Computed values

r2SCAN+U+rVV10 gives V4Zn2O9 in P-1 a heat of formation of -2.26 eV atom⁻¹.

r2SCAN+rVV10 gives RbGe3As3 in Pnma a heat of formation of -0.26 eV atom⁻¹.

r2SCANh predicts that Sc4Sr3O9 in R3 has a heat of formation of -3.54 eV atom⁻¹.

r2SCAN+U+rVV10 gives Ni2LiNaI2O12 in P2 a heat of formation of -0.83 eV atom⁻¹.